Simulation summary

| formula | system | functional | remark | Voronoi polyhedral volume of the F solute atom [Å3] |
|---|---|---|---|---|
| interstitial F at the coincidence interface of RuAl(110) with Ti-terminated TiN(111) | most stable site, one solute atom per 1.64 nm², matched at 13:21 surface cells, rotated by 11.3°, TiN strained by 1.7% and -1.2% | r²SCAN | an idealized interface, with no sites tried inside the TiN | 10.3 |
| interstitial F at the metastable form of the coincidence interface of C54 TiSi2(001) with N-terminated wurtzite AlN(000-1) | most stable site, one solute atom per 0.79 nm², matched at 4:9 surface cells, rotated by 0.1°, AlN strained by 2.5% and 1.9%, with a the shortest axis and c the longest | r²SCAN | an idealized interface, with no sites tried inside the AlN; the clean interface may be only metastable | 13.9 |